MgSnO [P4/nmm]
functional: r²SCAN+rVV10
formation energy per atom: -1.49 eV per atom